hexagonal Al$_3$Mg$_2$Ni (P6$_3$/mmc, hexagonal)
functional: r2SCAN
bare intraband plasma frequency ħω_p: 5.17 eV
lowest principal unscreened plasma frequency: 4.44 eV
energy of the lowest plasmon mode: 15.13 eV
LSPR quality factor −ε′/ε″ (λ = 633 nm): 0.32
percentage of solar radiation absorbed by an opaque slab: 33 %
visible light transmission (VLT) through a 10 nm film: 14 %

tetragonal Cu$_4$Ga$_3$MgSr$_2$ (P$\bar{4}$m2, tetragonal)
functional: r2SCAN
bare intraband plasma frequency ħω_p: 4.88 eV
lowest principal unscreened plasma frequency: 3.94 eV
energy of the lowest plasmon mode: 12.07 eV
LSPR quality factor −ε′/ε″ (λ = 633 nm): 0.97
percentage of solar radiation absorbed by an opaque slab: 29 %
visible light transmission (VLT) through a 10 nm film: 36 %

tetragonal AgSc$_2$Sn$_4$ (I4/mmm, tetragonal)
functional: r2SCAN
bare intraband plasma frequency ħω_p: 5.41 eV
lowest principal unscreened plasma frequency: 4.58 eV
energy of the lowest plasmon mode: 13.83 eV
LSPR quality factor −ε′/ε″ (λ = 633 nm): 0.23
percentage of solar radiation absorbed by an opaque slab: 37 %
visible light transmission (VLT) through a 10 nm film: 20 %

rhombohedral AlCa$_2$Rh (R3m, rhombohedral)
functional: r2SCAN+rVV10
bare intraband plasma frequency ħω_p: 4.40 eV
lowest principal unscreened plasma frequency: 4.13 eV
energy of the lowest plasmon mode: 8.47 eV
LSPR quality factor −ε′/ε″ (λ = 633 nm): 0.58
percentage of solar radiation absorbed by an opaque slab: 37 %
visible light transmission (VLT) through a 10 nm film: 42 %